Q: What does r²SCAN+rVV10 give for polar orthorhombic (Pca21) Hf0.5Zr0.5O2 with Al on 12.5% of the cation sites and compensating vacancies on 3.12% of the O sites (clamped to the polar phase's (111) plane at 0% biaxial strain, in its own lowest orientation, one quasi-random Hf14Zr14Al4O62 cell) (remark: the best-oriented polar phase is strongly distorted)?
A: The average effective coordination number of O is 3.1 and the mean interatomic distance from O to its bonded neighbors is 2.086 angstrom.

Q: What does PBEsol give for an isolated Cu adatom on Ag(111) under 1.5% biaxial tensile strain (remark: not checked against measurements)?
A: The lowest-barrier direction's hop activation energy is 0.091 eV.

Q: What does PBEsol give for wurtzite GaN with Ca on 8.33% of the cation sites and Hf on 8.33% of the cation sites ((0001) film at -2% biaxial strain, one quasi-random Ga40Ca4Hf4N48 cell, uniform polarization reversal through the layered hexagonal structure) (remark: the same calculation in r2SCAN+rVV10 missed its lab check; real films switch at far lower fields)?
A: The intrinsic coercive field from the maximum slope of the switching path, forward is 41.5 MV/cm and the intrinsic coercive field from the maximum slope of the switching path, backward is 38.4 MV/cm.

Task: estimate the DD-r²SCAN result for a substitutional beryllium impurity next to a carbon vacancy in C (Fd-3m) (μ_tot(q = +1) = 1 μB, μ_tot(q = 0) = 0 μB).
Answer: generalized coordinate change ΔQ, charge states +1/0 0.57 amu^½ Å and largest shift in atomic position between the relaxed +1 and 0 charge states 0.12 angstrom

Task: estimate the HISS result for a carbon-on-oxygen substitution next to the lithium interstitial in alpha-quartz SiO2 (P3221) (μ_tot(q = +3) = 0 μB, μ_tot(q = +2) = 1 μB) (remark: the same atoms are lower as another defect; one charge is never the lowest (negative U); the pair isn't bound at some charges; an unsure charge correction).
Answer: generalized coordinate change ΔQ, charge states +3/+2 1.61 amu^½ Å and largest shift in atomic position between the relaxed +3 and +2 charge states 0.13 angstrom

Q: What does r²SCAN+rVV10 give for t-Hf0.5Zr0.5O2:Ba (P42/nmc) with 3.12% Ba on the cation sublattice and 1.56% charge-compensating V_O on the O sublattice (epitaxially strained to the (111) plane of the polar phase at +1% biaxial strain, in its own lowest-energy orientation, single Zr16Hf15BaO63 SQS) (remark: this method missed its lab check; the tetragonal cell is distorted, and is tetragonal only on average)?
A: The total energy relative to the ferroelectric orthorhombic (Pca2_1) film is 49.4 meV per formula unit.

Q: What does DD-RSH-CAM give for interstitial Ta in Si2CN4 (Aea2) (remark: a lower state may be missing; a further charge may be stable; the carriers may be the host's own; a charge may not be stable; this method missed its lab check)?
A: The maximum stable charge state, q_max is 4 e.

Q: What does HSE06 give for a substitutional platinum impurity next to the oxygen interstitial in Si (μ_tot(q = +1) = 1 μB, μ_tot(q = 0) = 0 μB)?
A: The generalized coordinate change ΔQ, charge states +1/0 is 1.73 amu^½ Å and the largest shift in atomic position between the relaxed +1 and 0 charge states is 0.10 angstrom.

Q: What does r²SCAN on HSE06 geometries give for a strontium-on-lanthanum substitution next to an yttrium-on-lanthanum substitution in A-La2O3 (charge 0, spin 1/2, about C1 symmetry, nucleus: La with 7 O at 2.32 to 2.85 Å, 2.85 Å from the atom with the most spin) (remark: a lower, rearranged state exists)?
A: The spin-up minus spin-down electron count in the atom's Voronoi cell is 0.005 electrons.

Task: estimate the PBEsol on HSE06 geometries result for a carbon-on-silicon antisite next to a titanium-on-silicon substitution in 4H-SiC (4H polytype, charge -1, spin 1/2, on the quasi-cubic site of Si and the quasi-cubic site of Si, about C1 symmetry, nucleus: Si with 4 C at 1.83 to 1.90 Å, 3.16 Å from the atom with the most spin).
Answer: spin-up minus spin-down electron count in the atom's Voronoi cell 0.016 electrons

Q: What does LAK on r²SCAN geometries give for an O atom (bonded to 1 In and 2 Ga; 3.18 Å from the defect) at an O vacancy (charge 0; the missing O was bonded to 2 In and 1 Ga; nearest metals In at 1.4 Å, In at 2.3 Å, Ga at 2.4 Å, In at 3.1 Å and Zn at 3.2 Å) in amorphous InGaZnO4 (cooled at 3 K/ps) (remark: such values missed their lab check; a learned potential made the glass)?
A: The oxygen-17 quadrupolar coupling C_Q is 4.44 MHz.

Q: What does ωB97M-V/C-PCM//B3LYP-D4 with no outer waters and a literature proton hydration energy give for the aqueous-phase deprotonation reaction [ScCl(H2O)5]²⁺ → [ScCl(OH)(H2O)4]⁺ + H⁺ (remark: the same calculation in ωB97M-V/SMD missed its lab check)?
A: The dissociation constant (pKa, 25 °C) is -5.4.

Task: estimate the HSE06 result for a boron-on-aluminum substitution next to a carbon-on-nitrogen substitution in AlN (charge +2, spin 1/2, about Cs symmetry, nucleus: B with 2 N at 1.50 to 1.51 Å and 1 C at 1.54 Å, part of the defect, 1.54 Å from the atom with the most spin).
Answer: ¹¹B quadrupolar coupling constant CQ 4.47 MHz, quadrupolar asymmetry parameter ηQ 0.16, spin-up minus spin-down electron count in the atom's Voronoi cell -0.004 electrons, s-projected spin magnetization within the atom's PAW sphere -0.005 electrons and net p-electron spin within the atom's projector augmented-wave sphere -0.011 electrons

Q: What does HSE06-D3(BJ)//r²SCAN+rVV10 give for the reaction Br* + H* → HBr(g) (recombinative desorption) at an adatom and the nearest rest atom (Ge-Br and Ge-H) on otherwise clean Si(111)-2×2 with adatoms (simulation cell of area 1.54 nm²) (remark: r2SCAN+rVV10 missed its lab check on barriers; no saddle was found)?
A: The activation energy is 1.94 eV.

Task: estimate the rev-vdW-DF2 result for CH3CH2O adsorbed on Ru(0001) precovered with 1.9 (MeCp) per nm² (1.59 nm² cell).
Answer: net atoms-in-molecules (AIM) charge of the adsorbate -0.53 e, work function change upon adsorption, ΔΦ -0.17 eV and maximum harmonic vibrational wavenumber of the adsorbate 2996 cm⁻¹

Q: What does RPBE on r²SCAN geometries give for a germanium-on-vanadium substitution in AlV2C (P63/mmc) (remark: not checked against measurements)?
A: The Ge impurity formation energy, referenced to bulk Ge and bulk V is 3.90 eV.